DFT results

P replacing S (P_S) in tetragonal In2S2Se [No. 109] (1 in 16) was studied in vdW-DF-C09, where its total magnetization of the cell equals 1 μ_B and its max. atomic spin moment ms equals 0.595 μ_B.
Within DFT-PBEsol, Cd substituting for Zn in LaPt2Zn2 [I4/mmm] (1 in 10) is found to have a DOS within ~0.4 eV of EF of 0.445 states/eV per atom.
A neutral Co-on-Ni antisite defect (Co_Ni) in tetragonal Y2CoNiB2N2 [No. 115] (32-atom cell, from the pure elements) was studied in DFT-r2SCAN, where its formation energy E_f equals 0.12 eV.
monoclinic RhCo [No. 10] was studied in DFT-PBEsol, where its a equals 4.412 Å, its lattice parameter b equals 2.612 Å, its c equals 6.308 Å, its calculated density equals 11.09 g cm⁻³, its avg. NN distance rNN equals 2.522 Å and its conventional-cell β equals 91.29 deg.